First-principles data

According to transition-state theory on r2SCAN+rVV10, Ge/H/Si(100)-(2×1) (single Ge adatom, one H per dimer atom) (remark: this method missed its lab check on barriers; the prefactor is assumed, and may be tenfold off) has a per-path rate constant for hopping in the direction with the second-lowest barrier at 25 °C of 6.8e-10 s⁻¹, a per-path rate constant for hopping in the direction with the second-lowest barrier at 100 °C of 2.2e-05 s⁻¹, a per-path rate constant for hopping in the direction with the second-lowest barrier at 250 °C of 3.3 s⁻¹ and a per-path rate constant for hopping in the direction with the second-lowest barrier at 400 °C of 2600 s⁻¹.
According to DD-PBE0 on r2SCAN geometries, an added Rh atom in a-ZrSiO4 (q = +3 e, Fermi level in mid-gap, arithmetic mean over the global-minimum sites of the cells) (remark: not checked against measurements; a learned potential made the glass) has an E_sol (ref. free Rh atom) of -2.07 eV.
According to HSE06 on r2SCAN+rVV10 geometries, a bilayer of GaSe-type Ga2SSe (Se-Ga-Ga-S from the bottom) on GaSe-type Ga2SSe (S-Ga-Ga-Se from the bottom) in AbbA BaaB stacking (sites lettered from the bottom, anions in capitals) (remark: not checked against measurements) has a calculated band gap of 2.65 eV.
According to r2SCAN+rVV10, Zn/Mo-codoped ZrO2 in the antipolar Pbca phase, 3.12 cation% Zn and 3.12 cation% Mo (fully relaxed Zr30ZnMoO64 supercell, one special quasi-random structure) has an effective coordination number of Zn of 5.8, an average length of bonds to Zn of 2.152 Å, an effective coordination number of Zr of 6.8, an average length of bonds to Zr of 2.146 Å, an effective coordination number of Mo of 6.3 and an average length of bonds to Mo of 1.974 Å.